We ran HISS on HfFe2Al [#225] (uniaxially strained by -1% along [110]) and found that its theoretical E_g is 0.0 eV.

We ran GGA-PBEsol on Co4Pt5Cd [#123] and found that its incompressibility is 229 GPa.

We ran r²SCAN on Fe3Co3Ni2 [#71] and found that its E_f is -0.1 eV/atom.

When MnAgIn2Te4 [#121] (ε_biax = -3% in the (001) plane) is calculated with PET-OMat-S (machine-learned potential), the energy relative to the unstrained structure is 5.422 meV/atom and the avg. in-plane stress (+ = tension) is -0.801 GPa.

When ZnV2Se4 [#12] (ε_biax = +1.5% in the (001) plane) is calculated with r²SCAN, the longest Se–neighbour distance in the first coordination sphere is 2.785 angstrom and the out-of-plane strain normal to (001) is -1.008 %.

We ran MACE-MPA-0 (machine-learned potential) on RhPt2AlGa [#65] (ε_biax = +2.4% in the (100) plane) and found that its energy relative to the unstrained structure is 10.74 meV/atom and its avg. in-plane stress (+ = tension) is 4.982 GPa.

We ran PET-OMat-S (machine-learned potential) on Sr3Hg2P4 [C2/m] and found that its E_f is -0.7 eV/atom.

We ran HSE on CoPd4Ni2Au [#99] (remark: doubtful: it includes the strain energy of another functional's geometry) and found that its E_f is -0.2 eV/atom.

When PtPd3 [Cmmm] is calculated with WC, the DOS near E_F (about ±0.2 eV) is 1.973 states/eV per atom and the mean Fermi velocity ⟨v_F⟩ is 2.741 10⁵ m/s.

We ran rev-vdW-DF2 on LuSe5 [Cmcm] (-1.5% biaxial strain in the (010) plane) and found that its theoretical E_g is 0.0 eV.

We ran GFN1-xTB (tight binding) on B3AlP3As [#25] and found that its volume per atom is 14 Å³/atom.

When Pd5CuSn4 [#123] is calculated with GGA-PBEsol, the volume per atom is 17 Å³/atom.

When Cs2KIrO6 [#225] is calculated with MACE-MPA-0 (machine-learned potential), the E_f is -1.2 eV/atom.

When VCo5Ga6 [#71] is calculated with SOGGA, the total magnetic moment per atom is 0.3 μ_B/atom.

When NiMoF6 [#148] is calculated with r²SCAN, the lattice parameter c is 13.92 angstrom, the mass per unit volume is 4.429 g cm⁻³ and the avg. NN distance r_NN is 1.963 angstrom.

We ran GGA-PBEsol on Mg7MnO8 [#123] (uniaxially strained by +0.5% along [110]) and found that its largest atomic spin magnetic moment is 4.371 μ_B, its energy relative to the unstrained structure is 0.174 meV/atom and its σ_uniaxial (tensile > 0) is 1.424 GPa.

When BaSrPbRuO6 [F-43m] is calculated with MACE-MPA-0 (machine-learned potential) (remark: not the ground state), the E_f is -1.8 eV/atom.

When Hg2Cd3S4Te [#160] (ε_biax = +1.5% in the (10-10) plane) is calculated with r²SCAN, the out-of-plane strain normal to (10-10) is -1.731 %.

When AgBC4N4 (silver tetracyanoborate) [#215] (uniaxially strained by -1.6% along [001]) is calculated with r²SCAN, the conduction-band effective mass is 2.55 m₀.

We ran HSE on cubic perovskite lanthanum titanium trioxide (P = 16 GPa) and found that its DOS near E_F (about ±0.2 eV) is 0.221 states/eV per atom.

We ran rev-vdW-DF2 on BeCu2GeS4 [#82] and found that its optical transition energy (median) is 4.576 eV.

When In4SSe5 [C2/m] is calculated with HSE (remark: doubtful), the theoretical E_g is 0.3 eV.

When Fe5Si [#164] (ε_biax = +1% in the (0001) plane) is calculated with r2SCAN+rVV10, the total magnetic moment per atom is 2.1 μ_B/atom.

When PtAg3 [Pm-3m] is calculated with r²SCAN (remark: without LO-TO splitting), the highest Γ-point phonon frequency is 177 cm⁻¹.